Calculated properties

Task: estimate the r2SCAN meta-GGA result for an O atom (bonded to 3 In and 1 Zn; 3.78 Å from the defect) at an O vacancy holding one H (charge -1; as H on metal; the missing O was bonded to 1 Ga and 3 Zn; nearest metals Zn at 1.5 Å, Ga at 1.7 Å, Zn at 2.0 Å, Zn at 2.3 Å and Ga at 3.5 Å) in amorphous In-Ga-Zn oxide (In:Ga:Zn = 1:3:6) (remark: such values missed their lab check; a learned potential made the glass; metals trap two of the electrons, and in HSE06 such forms are almost never as stable as charge +1).
Answer: ¹⁷O quadrupolar coupling constant C_Q 4.13 MHz and electric-field-gradient (EFG) asymmetry η 0.46

Q: What does HSE06 on r2SCAN geometries give for an O atom (bonded to 1 In and 2 Ga; 3.90 Å from the defect) at interstitial H (charge +1; as a hydroxyl; nearest metals In at 2.6 Å, In at 2.8 Å, In at 2.8 Å, Ga at 3.3 Å and In at 3.6 Å) in amorphous InGaO_x (In/Ga = 2/1) (remark: such values missed their lab check; a learned potential made the glass)?
A: The ¹⁷O quadrupolar coupling constant C_Q is 2.53 MHz.

Q: What does LAK on r2SCAN geometries give for an O atom (neighbours Ga at 1.85 Å (which has 4 O), Zn at 1.93 Å (4 O), Zn at 2.08 Å (4 O); 2.67 Å from the defect) at interstitial H (charge -1; as H on metal; nearest metals Zn at 1.6 Å, Zn at 1.7 Å, Zn at 2.8 Å, Zn at 3.1 Å and Zn at 3.2 Å) in amorphous GaZnO_x (Ga/Zn = 1/5) (remark: such values missed their lab check; a learned potential made the glass; usually not the lowest form at this charge; includes a lasting rearrangement of the glass)?
A: The ¹⁷O quadrupolar coupling constant C_Q is 5.29 MHz and the electric-field-gradient (EFG) asymmetry η is 0.68.

Task: estimate the HSE06 on r2SCAN geometries result for an O atom (bonded to 1 Ga and 2 Zn; 3.18 Å from the defect) at an O vacancy with one H 2.2 Å away (charge -1; as H on metal; the missing O was bonded to 2 In and 1 Zn; the metals nearest to the vacant site are In at 1.6 Å, Zn at 1.7 Å, In at 2.4 Å, Ga at 3.3 Å and In at 3.5 Å) in amorphous phase of In-Ga-Zn-O with 3:1:1 cation stoichiometry (remark: such values missed their lab check; a learned potential made the glass; it may ionize in a larger cell; metals trap two of the electrons, and in HSE06 such forms are almost never as stable as charge +1).
Answer: ¹⁷O quadrupolar coupling constant C_Q 4.36 MHz

Q: What does LAK on r2SCAN geometries give for an O atom (bonded to 2 In, 1 Ga and 1 Zn; 3.47 Å from the defect) at an O vacancy holding one H (charge -1; as H on metal; the missing O was bonded to 2 Ga; nearest metals Ga at 1.9 Å, Ga at 2.3 Å, Zn at 2.6 Å, Ga at 2.9 Å and Zn at 3.0 Å) in amorphous In-Ga-Zn oxide (In:Ga:Zn = 1:4:1) (remark: such values missed their lab check; a learned potential made the glass; metals trap two of the electrons, and in HSE06 such forms are almost never as stable as charge +1)?
A: The ¹⁷O quadrupolar coupling constant C_Q is -3.21 MHz.

Q: What does LAK on r2SCAN geometries give for an O atom (bonded to 1 Ga and 3 Zn; 3.03 Å from the defect) at an O vacancy with one H 4.0 Å away (charge -1; as H on metal; the missing O was bonded to 1 Ga and 2 Zn; the metals nearest to the vacant site are Zn at 1.4 Å, Zn at 1.7 Å, Ga at 2.1 Å, Ga at 3.1 Å and Zn at 3.2 Å) in amorphous Ga-Zn oxide (Ga:Zn = 1:2) (remark: such values missed their lab check; a learned potential made the glass; metals trap two of the electrons, and in HSE06 such forms are almost never as stable as charge +1; the sign means little, as η is near 1)?
A: The ¹⁷O quadrupolar coupling constant C_Q is 2.02 MHz.

Q: What does LAK on r2SCAN geometries give for an O atom (bonded to 1 In and 3 Zn; 3.03 Å from the defect) at an O vacancy holding two H (charge +2; as one H on metal and a hydroxyl; the missing O was bonded to 4 Zn; nearest metals Zn at 1.9 Å, Zn at 1.9 Å, Zn at 2.0 Å, Zn at 2.0 Å and Ga at 3.6 Å) in amorphous phase of In-Ga-Zn-O with 5:1:6 cation stoichiometry (remark: such values missed their lab check; a learned potential made the glass)?
A: The ¹⁷O quadrupolar coupling constant C_Q is 1.81 MHz.

Q: What does r2SCAN meta-GGA give for an O atom (bonded to 1 In and 3 Zn; 3.30 Å from the defect) at interstitial H (charge -1; as a hydroxyl; nearest metals Zn at 2.6 Å, In at 2.6 Å, In at 2.9 Å, In at 2.9 Å and In at 3.0 Å) in amorphous phase of In-Ga-Zn-O with 2:1:2 cation stoichiometry (remark: such values missed their lab check; a learned potential made the glass; it may ionize in a larger cell; metals trap two of the electrons, and in HSE06 such forms are almost never as stable as charge +1)?
A: The ¹⁷O quadrupolar coupling constant C_Q is 1.49 MHz and the electric-field-gradient (EFG) asymmetry η is 0.18.

Task: estimate the LAK on r2SCAN geometries result for an O atom (bonded to 1 Ga and 2 Zn at 1.83 to 1.93 Å) in amorphous phase of In-Ga-Zn-O with 2:3:1 cation stoichiometry (defect-free, quenched sample 4) (remark: such values missed their lab check; a learned potential made the glass).
Answer: ¹⁷O quadrupolar coupling constant C_Q 4.90 MHz

Task: estimate the r2SCAN meta-GGA result for an O atom (bonded to 1 In and 3 Ga; 2.93 Å from the defect) at an O vacancy with one H 3.3 Å away (charge -1; as H on metal; the missing O was bonded to 1 In and 2 Ga; the metals nearest to the vacant site are In at 1.5 Å, Ga at 1.7 Å, Ga at 2.7 Å, Ga at 3.5 Å and In at 3.7 Å) in amorphous In-Ga oxide (In:Ga = 1:1) (remark: such values missed their lab check; a learned potential made the glass; metals trap two of the electrons, and in HSE06 such forms are almost never as stable as charge +1).
Answer: ¹⁷O quadrupolar coupling constant C_Q 2.34 MHz and electric-field-gradient (EFG) asymmetry η 0.68

Task: estimate the LAK on r2SCAN geometries result for an O atom (bonded to 1 In and 3 Ga; to 3 Ga without the defect; 3.57 Å from the defect) at an O vacancy (charge 0; the missing O was bonded to 1 In, 1 Ga and 1 Zn; nearest metals Zn at 2.1 Å, In at 2.3 Å, Ga at 2.5 Å, Ga at 2.6 Å and Zn at 3.2 Å) in amorphous phase of In-Ga-Zn-O with 3:2:1 cation stoichiometry (remark: such values missed their lab check; a learned potential made the glass).
Answer: ¹⁷O quadrupolar coupling constant C_Q 3.99 MHz

Task: estimate the r2SCAN meta-GGA result for an O atom (bonded to 4 In; 3.11 Å from the defect) at an O vacancy with one H 2.1 Å away (charge -1; as H on metal; the missing O was bonded to 3 In; the metals nearest to the vacant site are In at 1.6 Å, In at 1.8 Å, In at 2.1 Å, In at 3.6 Å and In at 3.8 Å) in a-In₂O₃ (remark: such values missed their lab check; a learned potential made the glass; it may ionize in a larger cell; metals trap two of the electrons, and in HSE06 such forms are almost never as stable as charge +1).
Answer: ¹⁷O quadrupolar coupling constant C_Q 2.38 MHz and electric-field-gradient (EFG) asymmetry η 0.82

Task: estimate the LAK on r2SCAN geometries result for an O atom (bonded to 2 In and 1 Zn; 2.93 Å from the defect) at an O vacancy holding one H (charge +1; as H on metal; the missing O was bonded to 2 In, 1 Ga and 1 Zn; nearest metals Zn at 2.0 Å, In at 2.2 Å, In at 2.3 Å, Ga at 2.5 Å and In at 3.3 Å) in amorphous phase of In-Ga-Zn-O with 1:2:1 cation stoichiometry (remark: such values missed their lab check; a learned potential made the glass).
Answer: ¹⁷O quadrupolar coupling constant C_Q 4.34 MHz

Q: What does LAK on r2SCAN geometries give for an O atom (bonded to 4 In at 2.09 to 2.26 Å) in amorphous InGaO_x (In/Ga = 3/1) (defect-free, quenched sample 8) (remark: such values missed their lab check; a learned potential made the glass)?
A: The ¹⁷O quadrupolar coupling constant C_Q is 2.67 MHz.

Q: What does r2SCAN meta-GGA give for an O atom (bonded to 2 Ga and 1 Zn; 2.86 Å from the defect) at interstitial H (charge +1; as a hydroxyl; nearest metals Ga at 2.4 Å, Zn at 2.4 Å, Ga at 3.0 Å, Zn at 3.1 Å and Zn at 3.5 Å) in amorphous GaZnO_x (Ga/Zn = 1/1) (remark: such values missed their lab check; a learned potential made the glass)?
A: The ¹⁷O quadrupolar coupling constant C_Q is -4.03 MHz and the electric-field-gradient (EFG) asymmetry η is 0.88.

Task: estimate the HSE06 on r2SCAN geometries result for an O atom (bonded to 1 In and 2 Ga; 2.66 Å from the defect) at an O vacancy holding one H (charge -1; as H on metal; the missing O was bonded to 3 Ga; nearest metals Ga at 1.6 Å, Ga at 2.1 Å, Ga at 2.9 Å, In at 3.1 Å and In at 3.4 Å) in amorphous In-Ga oxide (In:Ga = 1:2) (remark: such values missed their lab check; a learned potential made the glass; metals trap two of the electrons, and in HSE06 such forms are almost never as stable as charge +1; includes a lasting rearrangement of the glass).
Answer: ¹⁷O quadrupolar coupling constant C_Q 4.69 MHz

Q: What does LAK on r2SCAN geometries give for an O atom (neighbours Ga at 1.87 Å (which has 4 O), Ga at 1.94 Å (4 O), Zn at 2.06 Å (3 O), Zn at 2.07 Å (5 O); 3.0 Å from the defect) at an O vacancy (charge 0; the missing O was bonded to 2 Ga and 1 Zn; nearest metals Zn at 1.3 Å, Ga at 1.6 Å, Ga at 2.8 Å, Ga at 3.2 Å and Ga at 3.5 Å) in amorphous GaZnO_x (Ga/Zn = 2/1) (remark: such values missed their lab check; a learned potential made the glass; includes a lasting rearrangement of the glass)?
A: The ¹⁷O quadrupolar coupling constant C_Q is -2.79 MHz and the electric-field-gradient (EFG) asymmetry η is 0.38.

Q: What does HSE06 on r2SCAN geometries give for an O atom (bonded to 2 In and 1 Zn; to 3 In and 1 Zn without the defect; 3.72 Å from the defect) at an O vacancy holding two H (charge 0; as two H on metals; the missing O was bonded to 2 In and 2 Zn; nearest metals Zn at 1.8 Å, In at 2.2 Å, In at 2.4 Å, Zn at 2.6 Å and Ga at 3.3 Å) in amorphous phase of In-Ga-Zn-O with 1:1:2 cation stoichiometry (remark: such values missed their lab check; a learned potential made the glass)?
A: The ¹⁷O quadrupolar coupling constant C_Q is 3.57 MHz.

Q: What does HSE06 on r2SCAN geometries give for an O atom (bonded to 3 In and 2 Zn; to 2 In and 2 Zn without the defect; 3.44 Å from the defect) at interstitial H (charge -1; as a hydroxyl; nearest metals Zn at 2.5 Å, Zn at 2.6 Å, In at 2.7 Å, In at 2.8 Å and In at 2.9 Å) in amorphous In-Zn oxide (In:Zn = 2:1) (remark: such values missed their lab check; a learned potential made the glass; metals trap two of the electrons, and in HSE06 such forms are almost never as stable as charge +1; includes a lasting rearrangement of the glass)?
A: The ¹⁷O quadrupolar coupling constant C_Q is -2.01 MHz.

Q: What does r2SCAN with semicore states give for an O atom (bonded to 1 In and 3 Zn at 1.96 to 2.25 Å) in amorphous In-Zn oxide (In:Zn = 1:5) (defect-free, quenched sample 4) (remark: such values missed their lab check; a learned potential made the glass)?
A: The ¹⁷O quadrupolar coupling constant C_Q is -1.81 MHz.

Q: What does LAK on r2SCAN geometries give for an O atom (bonded to 2 In and 1 Ga at 1.83 to 2.12 Å) in amorphous phase of In-Ga-Zn-O with 4:1:1 cation stoichiometry (defect-free, quenched sample 6) (remark: such values missed their lab check; a learned potential made the glass)?
A: The ¹⁷O quadrupolar coupling constant C_Q is 5.81 MHz.

Q: What does r2SCAN with semicore states give for an O atom (bonded to 3 In at 2.07 to 2.14 Å) in amorphous InZnO_x (In/Zn = 5/1) (defect-free, quenched sample 5) (remark: such values missed their lab check; a learned potential made the glass)?
A: The ¹⁷O quadrupolar coupling constant C_Q is 3.96 MHz.

Q: What does HSE06 on r2SCAN geometries give for an O atom (neighbours Zn at 1.94 Å (which has 4 O), Zn at 1.96 Å (3 O), In at 2.26 Å (5 O), In at 2.32 Å (6 O); 2.61 Å from the defect) at an O vacancy holding one H (charge +1; as H on metal; the missing O was bonded to 4 Zn; nearest metals Zn at 1.9 Å, Zn at 1.9 Å, Zn at 2.0 Å, Zn at 2.5 Å and Zn at 3.5 Å) in amorphous InZnO_x (In/Zn = 1/2) (remark: such values missed their lab check; a learned potential made the glass)?
A: The ¹⁷O quadrupolar coupling constant C_Q is -1.61 MHz and the electric-field-gradient (EFG) asymmetry η is 0.43.

Task: estimate the HSE06 on r2SCAN geometries result for an O atom (bonded to 1 In, 2 Ga and 1 Zn; to 2 Ga and 1 Zn without the defect; 2.68 Å from the defect) at an O vacancy holding two H (charge +2; as one H on metal and a hydroxyl; the missing O was bonded to 2 Ga and 2 Zn; nearest metals Zn at 1.5 Å, Ga at 1.9 Å, Zn at 2.2 Å, Ga at 2.3 Å and Ga at 3.3 Å) in amorphous phase of In-Ga-Zn-O with 1:3:2 cation stoichiometry (remark: such values missed their lab check; a learned potential made the glass; the sign means little, as η is near 1).
Answer: ¹⁷O quadrupolar coupling constant C_Q 3.42 MHz